Computed values

## 5-layer stack of WSe2 in AbA BcB CbC AcA CbC stacking, bottom-up stacking notation, uppercase anions
r²SCAN+rVV10 results
remark: not checked against measurements
difference in mean electrostatic potential at the atomic sites (layer 2 minus layer 1, counted from the bottom): -39.5 mV
upward e⁻ transfer (layer 1 → layer 2): 1.34 ×10¹² cm⁻²
difference in mean electrostatic potential at the atomic sites (layer 3 minus layer 2, counted from the bottom): 0.2 mV
upward e⁻ transfer (layer 2 → layer 3): 0.00 ×10¹² cm⁻²
difference in mean electrostatic potential at the atomic sites (layer 4 minus layer 3, counted from the bottom): 46.9 mV
upward e⁻ transfer (layer 3 → layer 4): -1.46 ×10¹² cm⁻²

## 4-layer stack of BN in Ab Ca Ac Cb stacking, bottom-up stacking notation, uppercase anions
rev-vdW-DF2 results
remark: not checked against measurements
difference in mean electrostatic potential at the atomic sites (layer 2 minus layer 1, counted from the bottom): -105.1 mV
difference in mean electrostatic potential at the atomic sites (layer 3 minus layer 2, counted from the bottom): 0.0 mV
difference in mean electrostatic potential at the atomic sites (layer 4 minus layer 3, counted from the bottom): 105.1 mV

## 4L-WS₂ with an AbA–BcB–CaC–AbA stacking sequence, bottom-up stacking notation, uppercase anions
optB86b-vdW results
remark: not checked against measurements
difference in mean electrostatic potential at the atomic sites (layer 2 minus layer 1, counted from the bottom): -49.6 mV
difference in mean electrostatic potential at the atomic sites (layer 3 minus layer 2, counted from the bottom): -57.9 mV
difference in mean electrostatic potential at the atomic sites (layer 4 minus layer 3, counted from the bottom): -64.4 mV